Bi3SbTe6 (R-3m), Sn-on-Te substitution (SnTe), an ordered alloy, on the 6c site with 3 Bi neighbours at a mean 3.07 Å
functional: HSE06 hybrid DFT
nearest-neighbour Sn–Te distance, charge state +4: 2.92 Å
magnitude of the Sn displacement from its lattice site for defect charge +4: 1.31 Å
nearest-neighbour Sn–Te distance, charge state 0: 2.94 Å
magnitude of the Sn displacement from its lattice site for defect charge 0: 0.76 Å
nearest-neighbour Sn–Bi distance, charge state -2: 3.06 Å
magnitude of the Sn displacement from its lattice site for defect charge -2: 0.48 Å